Simulation summary

Within r2SCAN+U and HSE06, GeV3O9 in Cc (remark: signs depend on the cell's orientation) is found to have a piezoelectric modulus d<sub>31</sub> of -0.5 pC/N, a piezoelectric modulus d<sub>32</sub> of -0.5 pC/N, a piezoelectric modulus d<sub>33</sub> of 1.0 pC/N and a piezoelectric modulus d<sub>35</sub> of 0.7 pC/N.

Sn<sub>2</sub>SeS<sub>3</sub> in Cm was studied in r2SCAN+rVV10 and r2SCAN (remark: signs depend on the cell's orientation), where its piezoelectric modulus d<sub>11</sub> equals -1.7 pC/N, its piezoelectric modulus d<sub>12</sub> equals -0.2 pC/N, its piezoelectric modulus d<sub>13</sub> equals 0.7 pC/N, its piezoelectric modulus d<sub>15</sub> equals -0.7 pC/N, its piezoelectric modulus d<sub>24</sub> equals -0.5 pC/N and its piezoelectric modulus d<sub>26</sub> equals -4.2 pC/N.

Within DFT (r2SCAN), Ti<sub>3</sub>O<sub>3</sub>N<sub>2</sub> in Cm (remark: signs depend on the cell's orientation) is found to have a piezoelectric modulus d<sub>31</sub> of 0.1 pC/N, a piezoelectric modulus d<sub>32</sub> of 1.3 pC/N, a piezoelectric modulus d<sub>33</sub> of 2.9 pC/N and a piezoelectric modulus d<sub>35</sub> of 4.7 pC/N.

Within DFT (r2SCAN), Sn2B2O5 in P1 (remark: signs depend on the cell's orientation) is found to have a piezoelectric modulus d<sub>11</sub> of -2.2 pC/N, a piezoelectric modulus d<sub>12</sub> of 0.0 pC/N, a piezoelectric modulus d<sub>13</sub> of -1.2 pC/N, a piezoelectric modulus d<sub>14</sub> of 6.0 pC/N, a piezoelectric modulus d<sub>15</sub> of -0.7 pC/N and a piezoelectric modulus d<sub>16</sub> of -8.1 pC/N.

chalcopyrite CdGeP2 in I-42d was studied in DFT (r2SCAN) (remark: signs depend on the cell's orientation), where its piezoelectric modulus d<sub>14</sub> equals 2.4 pC/N and its piezoelectric modulus d<sub>36</sub> equals -1.2 pC/N.

Ca11Mn2N10 in Cm was studied in r2SCAN and HSE06 (remark: signs depend on the cell's orientation), where its piezoelectric modulus d<sub>31</sub> equals -0.8 pC/N, its piezoelectric modulus d<sub>32</sub> equals 2.3 pC/N, its piezoelectric modulus d<sub>33</sub> equals 0.0 pC/N and its piezoelectric modulus d<sub>35</sub> equals -0.3 pC/N.

Within DFT (r2SCAN), suolunite (Ca<sub>2</sub>Si<sub>2</sub>O<sub>5</sub>(OH)<sub>2</sub>·H<sub>2</sub>O) (remark: signs depend on the cell's orientation) is found to have a piezoelectric modulus d<sub>15</sub> of -2.5 pC/N, a piezoelectric modulus d<sub>24</sub> of -2.3 pC/N, a piezoelectric modulus d<sub>31</sub> of -0.2 pC/N, a piezoelectric modulus d<sub>32</sub> of 0.5 pC/N and a piezoelectric modulus d<sub>33</sub> of -6.4 pC/N.

Within r2SCAN+U and HSE06, LiMoP<sub>2</sub>O<sub>7</sub> in P2<sub>1</sub> (remark: signs depend on the cell's orientation) is found to have a piezoelectric modulus d<sub>14</sub> of -1.3 pC/N, a piezoelectric modulus d<sub>16</sub> of -0.8 pC/N, a piezoelectric modulus d<sub>21</sub> of 0.1 pC/N, a piezoelectric modulus d<sub>22</sub> of -0.1 pC/N, a piezoelectric modulus d<sub>23</sub> of -2.5 pC/N and a piezoelectric modulus d<sub>25</sub> of -1.1 pC/N.

Within r2SCAN+rVV10 and r2SCAN, Ba<sub>2</sub>LaInSe<sub>5</sub> in Cmc2<sub>1</sub> (remark: signs depend on the cell's orientation) is found to have a piezoelectric modulus d<sub>15</sub> of 1.6 pC/N, a piezoelectric modulus d<sub>24</sub> of 9.6 pC/N, a piezoelectric modulus d<sub>31</sub> of -0.6 pC/N, a piezoelectric modulus d<sub>32</sub> of 8.9 pC/N and a piezoelectric modulus d<sub>33</sub> of -5.9 pC/N.

FeAlO3 in Pna21 was studied in r2SCAN+U and HSE06 (remark: signs depend on the cell's orientation), where its piezoelectric modulus d<sub>15</sub> equals -3.9 pC/N, its piezoelectric modulus d<sub>24</sub> equals -1.8 pC/N, its piezoelectric modulus d<sub>31</sub> equals 0.2 pC/N, its piezoelectric modulus d<sub>32</sub> equals 1.6 pC/N and its piezoelectric modulus d<sub>33</sub> equals -2.3 pC/N.

ZrFeIrAl in F-43m was studied in DFT (r2SCAN) (remark: signs depend on the cell's orientation), where its piezoelectric modulus d<sub>14</sub> equals -3.9 pC/N.

Within DFT (r2SCAN), Sr<sub>3</sub>CaHf<sub>4</sub>O<sub>12</sub> in Pm (remark: signs depend on the cell's orientation) is found to have a piezoelectric modulus d<sub>11</sub> of -1.5 pC/N, a piezoelectric modulus d<sub>12</sub> of 1.1 pC/N, a piezoelectric modulus d<sub>13</sub> of 0.4 pC/N, a piezoelectric modulus d<sub>15</sub> of 1.1 pC/N, a piezoelectric modulus d<sub>24</sub> of 1.4 pC/N and a piezoelectric modulus d<sub>26</sub> of -0.9 pC/N.

Within r2SCAN+U and HSE06, Bi<sub>2</sub>FeAlO<sub>6</sub> in R3 (remark: signs depend on the cell's orientation) is found to have a piezoelectric modulus d<sub>11</sub> of 11.4 pC/N, a piezoelectric modulus d<sub>14</sub> of 1.0 pC/N, a piezoelectric modulus d<sub>15</sub> of 157 pC/N, a piezoelectric modulus d<sub>22</sub> of 42.2 pC/N, a piezoelectric modulus d<sub>31</sub> of 5.1 pC/N and a piezoelectric modulus d<sub>33</sub> of 18.3 pC/N.

Within PBEsol+U, ZrNbO<sub>4</sub> in I4<sub>1</sub>md (remark: signs depend on the cell's orientation) is found to have a piezoelectric modulus d<sub>15</sub> of 2.4 pC/N, a piezoelectric modulus d<sub>31</sub> of 0.7 pC/N and a piezoelectric modulus d<sub>33</sub> of -0.8 pC/N.

Ba2ScAlS5 in Cmc21 was studied in r2SCAN+rVV10 and r2SCAN (remark: signs depend on the cell's orientation), where its piezoelectric modulus d<sub>15</sub> equals 1.4 pC/N, its piezoelectric modulus d<sub>24</sub> equals -0.4 pC/N, its piezoelectric modulus d<sub>31</sub> equals -1.4 pC/N, its piezoelectric modulus d<sub>32</sub> equals 8.9 pC/N and its piezoelectric modulus d<sub>33</sub> equals -6.1 pC/N.

Within r2SCAN+rVV10 and r2SCAN, AgCuGa2Te2Se2 in C2 (remark: signs depend on the cell's orientation) is found to have a piezoelectric modulus d<sub>34</sub> of -1.2 pC/N and a piezoelectric modulus d<sub>36</sub> of 0.0 pC/N.

Within DFT (r2SCAN), CaWON2 in P1 (remark: signs depend on the cell's orientation) is found to have a piezoelectric modulus d<sub>11</sub> of -8.8 pC/N, a piezoelectric modulus d<sub>12</sub> of 5.9 pC/N, a piezoelectric modulus d<sub>13</sub> of -1.5 pC/N, a piezoelectric modulus d<sub>14</sub> of -10.4 pC/N, a piezoelectric modulus d<sub>15</sub> of -41.6 pC/N and a piezoelectric modulus d<sub>16</sub> of -16.8 pC/N.

Within PBEsol+U, EuHgSnS<sub>4</sub> in Ama2 (remark: signs depend on the cell's orientation) is found to have a piezoelectric modulus d<sub>15</sub> of -3.1 pC/N, a piezoelectric modulus d<sub>24</sub> of -9.5 pC/N, a piezoelectric modulus d<sub>31</sub> of 2.6 pC/N, a piezoelectric modulus d<sub>32</sub> of -7.8 pC/N and a piezoelectric modulus d<sub>33</sub> of 0.5 pC/N.

MgCdTe<sub>2</sub> in P-4m2 was studied in r2SCAN+rVV10 and r2SCAN (remark: signs depend on the cell's orientation), where its piezoelectric modulus d<sub>15</sub> equals -6.2 pC/N and its piezoelectric modulus d<sub>31</sub> equals -3.6 pC/N.

Within r2SCAN and HSE06, Tb<sub>3</sub>ReO<sub>7</sub> in Amm2 (remark: signs depend on the cell's orientation) is found to have a piezoelectric modulus d<sub>15</sub> of 2.4 pC/N, a piezoelectric modulus d<sub>24</sub> of -9.0 pC/N, a piezoelectric modulus d<sub>31</sub> of 3.6 pC/N, a piezoelectric modulus d<sub>32</sub> of 1.6 pC/N and a piezoelectric modulus d<sub>33</sub> of -13.7 pC/N.

BiAs2S4 in P1 was studied in r2SCAN+rVV10 and r2SCAN (remark: signs depend on the cell's orientation), where its piezoelectric modulus d<sub>21</sub> equals 10.2 pC/N, its piezoelectric modulus d<sub>22</sub> equals -29.7 pC/N, its piezoelectric modulus d<sub>23</sub> equals 7.1 pC/N, its piezoelectric modulus d<sub>24</sub> equals -38.5 pC/N, its piezoelectric modulus d<sub>25</sub> equals -8.7 pC/N and its piezoelectric modulus d<sub>26</sub> equals 11.9 pC/N.

Ge<sub>2</sub>Ta<sub>2</sub>O<sub>8</sub>(SO<sub>4</sub>) in Cc was studied in DFT (r2SCAN) (remark: signs depend on the cell's orientation), where its piezoelectric modulus d<sub>31</sub> equals -2.3 pC/N, its piezoelectric modulus d<sub>32</sub> equals -0.9 pC/N, its piezoelectric modulus d<sub>33</sub> equals 1.3 pC/N and its piezoelectric modulus d<sub>35</sub> equals 4.3 pC/N.

BaZnOTe in P6<sub>3</sub>mc was studied in r2SCAN+rVV10 and r2SCAN (remark: signs depend on the cell's orientation), where its piezoelectric modulus d<sub>15</sub> equals 8.9 pC/N, its piezoelectric modulus d<sub>31</sub> equals -0.1 pC/N and its piezoelectric modulus d<sub>33</sub> equals 1.8 pC/N.

Sr<sub>6</sub>Ta<sub>2</sub>O<sub>11</sub> in P1 was studied in DFT (r2SCAN) (remark: signs depend on the cell's orientation), where its piezoelectric modulus d<sub>11</sub> equals -1.6 pC/N, its piezoelectric modulus d<sub>12</sub> equals 1.3 pC/N, its piezoelectric modulus d<sub>13</sub> equals 0.4 pC/N, its piezoelectric modulus d<sub>14</sub> equals -0.3 pC/N, its piezoelectric modulus d<sub>15</sub> equals -0.5 pC/N and its piezoelectric modulus d<sub>16</sub> equals -2.3 pC/N.

Within r2SCAN+rVV10 and r2SCAN, SiTe in Cmc2<sub>1</sub> (remark: signs depend on the cell's orientation) is found to have a piezoelectric modulus d<sub>15</sub> of -21.8 pC/N, a piezoelectric modulus d<sub>24</sub> of 13.3 pC/N, a piezoelectric modulus d<sub>31</sub> of 2.0 pC/N, a piezoelectric modulus d<sub>32</sub> of -7.6 pC/N and a piezoelectric modulus d<sub>33</sub> of -3.5 pC/N.

Ca<sub>2</sub>InAlO<sub>5</sub> in Cmc2<sub>1</sub> was studied in DFT (r2SCAN) (remark: signs depend on the cell's orientation), where its piezoelectric modulus d<sub>15</sub> equals 4.1 pC/N, its piezoelectric modulus d<sub>24</sub> equals 4.8 pC/N, its piezoelectric modulus d<sub>31</sub> equals 1.4 pC/N, its piezoelectric modulus d<sub>32</sub> equals -5.9 pC/N and its piezoelectric modulus d<sub>33</sub> equals 15.2 pC/N.

Within r2SCAN+rVV10 and r2SCAN, COS in R3m (remark: signs depend on the cell's orientation) is found to have a piezoelectric modulus d<sub>15</sub> of 2.5 pC/N, a piezoelectric modulus d<sub>22</sub> of 3.7 pC/N, a piezoelectric modulus d<sub>31</sub> of 1.0 pC/N and a piezoelectric modulus d<sub>33</sub> of 8.0 pC/N.

Within DFT (r2SCAN), AuGeAs in C2 (remark: signs depend on the cell's orientation) is found to have a piezoelectric modulus d<sub>14</sub> of -0.4 pC/N, a piezoelectric modulus d<sub>16</sub> of 4.8 pC/N, a piezoelectric modulus d<sub>21</sub> of -0.5 pC/N, a piezoelectric modulus d<sub>22</sub> of 0.9 pC/N, a piezoelectric modulus d<sub>23</sub> of -1.0 pC/N and a piezoelectric modulus d<sub>25</sub> of -3.4 pC/N.

Within r2SCAN+rVV10 and r2SCAN, Au<sub>3</sub>NbTe<sub>2</sub>Se<sub>2</sub> in Cmm2 (remark: signs depend on the cell's orientation) is found to have a piezoelectric modulus d<sub>15</sub> of -10.4 pC/N, a piezoelectric modulus d<sub>24</sub> of 11.7 pC/N, a piezoelectric modulus d<sub>31</sub> of -2.9 pC/N, a piezoelectric modulus d<sub>32</sub> of 3.3 pC/N and a piezoelectric modulus d<sub>33</sub> of 0.3 pC/N.

Cd<sub>7</sub>ZnTe<sub>8</sub> in F-43m was studied in r2SCAN+rVV10 and r2SCAN (remark: signs depend on the cell's orientation), where its piezoelectric modulus d<sub>14</sub> equals -3.6 pC/N.

Within r2SCAN+U and HSE06, Ni<sub>3</sub>FeSe<sub>4</sub> in P-43m (remark: signs depend on the cell's orientation) is found to have a piezoelectric modulus d<sub>11</sub> of 1.6 pC/N, a piezoelectric modulus d<sub>12</sub> of -2.7 pC/N, a piezoelectric modulus d<sub>13</sub> of 0.4 pC/N, a piezoelectric modulus d<sub>14</sub> of 6.1 pC/N, a piezoelectric modulus d<sub>15</sub> of -2.6 pC/N and a piezoelectric modulus d<sub>16</sub> of 7.3 pC/N.

Within r2SCAN and HSE06, CuAlCr4S8 in F-43m (remark: signs depend on the cell's orientation) is found to have a piezoelectric modulus d<sub>14</sub> of -0.2 pC/N.